Calculated properties

- Zr4AlB7 (P-6m2): PBEsol average volume per atom 11.0 Å³ per atom
- SiO2 (C2221), at 6 GPa: r2SCAN shear modulus (VRH average) 24.31 GPa, polycrystalline Young's modulus (Hill) 63.20 GPa, Voigt-Reuss-Hill Poisson ratio ν_VRH 0.300; vs observed: SiO2 (amorphous) at ambient pressure: Young's modulus 70 GPa (bulk), Poisson's ratio 0.17 (glass); SiO2 (amorphous, fused quartz) at ambient pressure: shear modulus 31 GPa (293 K)